Computed values

compound	system	method	remark	zinc-67 quadrupolar coupling C_Q [MHz]	η (EFG)
InGaZnO4 in the amorphous phase	Zn atom (bonded to 4 O; 3.83 Å from the defect) at an O vacancy (charge +2; the missing O was bonded to 2 In and 1 Ga; nearest metals Ga at 2.4 Å, In at 2.5 Å, In at 2.5 Å, Ga at 3.0 Å and Zn at 3.1 Å)	r2SCAN meta-GGA	such values missed their lab check; a learned potential made the glass	28.7	0.46